Calculated properties

1. bare W(110) versus amorphous HfO2 with 6.7 OH per nm², initial uptake of tetrakis(dimethylamido)hafnium after the inhibitor trimethoxy(propyl)silane (100 Pa; a layer with a one-molecule gap in each cell wherever it stays), precursor at 10 Pa: transition-state theory on optB88-vdW//r2SCAN+rVV10 (no better than guessing on published processes) (remark: r2SCAN+rVV10 missed its lab check on sticking probabilities; first steps on ideal surfaces, not a film's selectivity; one patch of a glass that a learned potential made; the limits are for a further step that takes 1 s or no time; this approach missed its lab check on selectivity) lower limit of log10 of the uptake-rate ratio W(110)/HfO2 at 150 °C 2.5, upper limit of log10(R_W(110)/R_HfO2) for uptake at 150 °C 7.7